With PET-OMat-S (machine-learned potential), we obtain for TiTa2Nb3N6 (P3m1, no. 156) a shear modulus (Hill average) of 207.5 GPa, a Young's modulus (Hill average) of 509.7 GPa, an elastic constant C11 of 583.9 GPa, an elastic constant C12 of 175.2 GPa, an elastic constant C13 of 139.8 GPa and an elastic constant C33 of 742.9 GPa.
Calculations on Nb2Pt (I4/mcm) with r²SCAN yield a resistivity times mean free path, ρλ (along c) of 12.21 10⁻¹⁶ Ω m².
Calculations on B1 barium oxide with r²SCAN+D4 yield a volume of 21.1 Å³/atom.
Calculations on CaLaPdZn2 (Imm2, no. 44) (under biaxial strain of +2.4% in the (100) plane) with GGA-PBEsol yield a theoretical band gap of 0.00 eV.
Calculations on B5N3P2 (Cm) with HSE yield a volume of 10.0 Å³/atom.
With MACE-MPA-0 (machine-learned potential), we obtain for Sr2Cu (Fm-3m, no. 225) (remark: without LO-TO splitting) a highest zone-center phonon frequency of 119 cm-1.
With rev-vdW-DF2, we obtain for Pb3SeTe2 (Immm, no. 71) (remark: without LO-TO splitting) a highest zone-center phonon frequency of 112 cm-1.
Calculations on Ca2Sn2SbP (P4mm, no. 99) with PET-MAD-S 1.6 (machine-learned potential) yield a volume of 28.6 Å³/atom.
Calculations on MnCo2Al3 (P4/mmm, no. 123) with SOGGA (remark: without LO-TO splitting) yield a highest zone-center phonon frequency of 417 cm-1.
With PET-OMAD-S (machine-learned potential), we obtain for PtCuSb2 (P-3m1, no. 164) an elastic constant C44 of 32.55 GPa, a Poisson's ratio (Hill average) of 0.348, a longitudinal speed of sound in a polycrystal of 3.712 km/s, a transverse speed of sound in a polycrystal of 1.790 km/s and an elastic Debye temperature of 221.1 K.
Calculations on SrRu2Ga3 (P6/mmm, no. 191) (in the CaRu2Ga3 lattice) with r²SCAN yield a resistivity from phonons at 300 K (in the basal plane) of 78.41 μΩ cm, a resistivity from phonons at 300 K (along c) of 19.42 μΩ cm, an electron-phonon coupling constant λ of 0.372 and an electrons' mean free path at 300 K of 4.993 nm.
Calculations on ZnAlSbTe (R3m, no. 160) (+1% [1-100] uniaxial strain) with PET-OMat-S (machine-learned potential) yield an energy relative to the unstrained cell of 0.654 meV/atom and a uniaxial stress, positive in tension of 0.678 GPa.
Calculations on LuRu3B (Pm-3m, no. 221) with mBEEF yield a formation energy of -0.33 eV/atom.
Calculations on In2ZrF6 (C2/m, no. 12) (+2% [100] uniaxial strain, lateral dimensions fixed) with PET-MAD-S 1.6 (machine-learned potential) yield an energy relative to the unstrained cell of 0.967 meV/atom and a uniaxial stress, positive in tension of 0.762 GPa.
Calculations on Ba2ScO4 (I4/mmm, no. 139) with GGA-PBEsol (remark: doubtful) yield a resistivity from phonons at 300 K (in the basal plane) of 92.17 μΩ cm, a resistivity from phonons at 300 K (along c) of 46.92 μΩ cm, an electron-phonon coupling constant λ of 0.272 and an electrons' mean free path at 300 K of 3.402 nm.
With SCAN, we obtain for Sc2PtPd (Fm-3m, no. 225) a volume of 17.4 Å³/atom.